First-principles data

a free-standing (110) film of 8 cation layers cut from monoclinic (P21/c) HfO2, with 5 H2O taken up on each face per 38 Å² cell
functional: r2SCAN+rVV10
remark: not checked against measurements
mean cation–OH bond distance for 3-fold coordinated OH at the surface: 2.23 Å
Bader group charge averaged over surface OH species with 3-fold cation coordination: -0.69 e
mean q_Bader of H₂O at the surface (cation coordination number 0): 0.00 e
avg. M–H₂O bond length (surface H₂O, bound to 1 cation): 2.24 Å
mean net Bader charge of H₂O attached to 1 cation at the surface: -0.02 e